First-principles data

According to rev-vdW-DF2, S6 Se1 Te1 W4 [Pm] has a formation energy of -0.8 eV per atom. According to r2SCAN meta-GGA, Ag1 O6 Ra2 Re1 [Fm3̄m] has a formation energy of -2.1 eV per atom. At the DFT (PBEsol) level, Ni1 Ru2 Si2 [Pmma] shows a formation energy of -0.3 eV per atom. According to SCAN, Pb1 Sn2 Te3 [Immm] (remark: doubtful: it includes the strain energy of another functional's geometry) has a formation energy of -0.3 eV per atom. According to DFT (PBEsol), Co1 Ga1 Ru1 V1 [P4mm] has a formation energy of -0.3 eV per atom. At the DFT (PBEsol) level, Cl1 Cs2 H1 O1 [P2₁/m] shows a formation energy of -1.6 eV per atom. At the SevenNet-l3i5 (machine-learned potential) level, Ba3 O8 Sr3 Zr1 [C2/m] shows a formation energy of -2.8 eV per atom. At the r2SCAN meta-GGA level, Al1 P1 Ru2 [Cmcm] shows a formation energy of -0.7 eV per atom. According to DFT (PBEsol), Al5 Ga1 Pd3 Ru3 [Cmm2] has a formation energy of -0.8 eV per atom. According to r2SCAN meta-GGA, Ag7 Au2 Ga2 [C2/m] has a formation energy of 0.0 eV per atom. According to DFT (PBEsol), Nb3N2 [R-3c] has a formation energy of -1.2 eV per atom. According to optPBE-vdW, Ge1 Se2 Sn2 Te2 [C2/m] has a formation energy of -0.2 eV per atom. At the HSE06 hybrid DFT level, Ge1 S2 Se2 Sn1 [P2₁/m] (remark: doubtful: it includes the strain energy of another functional's geometry) shows a formation energy of -0.3 eV per atom. At the r2SCAN meta-GGA level, Co3 Ir5 Ru4 [P3m1] (remark: doubtful: it includes the strain energy of another functional's geometry) shows a formation energy of 0.1 eV per atom. At the HSE06 hybrid DFT level, Cu2 Na2 S4 Zr1 [C2/m] shows a formation energy of -1.2 eV per atom. At the PET-MAD-S 1.6 (machine-learned potential) level, Sn4BiTe5 [I4/m] shows a formation energy of -0.3 eV per atom. At the DFT-LDA level, Ti4CoBi2 [I4/mcm] (remark: doubtful: it includes the strain energy of another functional's geometry) shows a formation energy of -0.4 eV per atom. At the PET-OMat-S (machine-learned potential) level, Co3 Ni2 Pt1 [P3m1] shows a formation energy of 0.0 eV per atom. According to GAM, Y2Zr2N3 [C2/m] (remark: doubtful: it includes the strain energy of another functional's geometry) has a formation energy of -0.9 eV per atom. According to rev-vdW-DF2, Ag8 Y1 [I4/mmm] (remark: doubtful: it includes the strain energy of another functional's geometry) has a formation energy of -0.1 eV per atom. According to PET-OMat-S (machine-learned potential), Al1 Cu4 Ga5 Sc2 [Cmmm] has a formation energy of -0.3 eV per atom. At the WC level, Al2 Ga1 In1 Mg2 O8 [Cm] (remark: doubtful: it includes the strain energy of another functional's geometry) shows a formation energy of -2.5 eV per atom. At the DFT (PBEsol) level, F6 La1 Na1 Rb2 [I4/m] shows a formation energy of -3.3 eV per atom. At the r²SCAN+D3(BJ) level, As1 Ga3 In2 Sb4 [R3m] (remark: doubtful: it includes the strain energy of another functional's geometry) shows a formation energy of -0.2 eV per atom.